First-principles data

Sn2SiS6 (space group C2/c) / r2SCAN+rVV10 / formation energy from the elements -0.50 eV/atom
CoMn (space group Pm3̄m) / r2SCAN+rVV10 / formation energy from the elements -0.13 eV/atom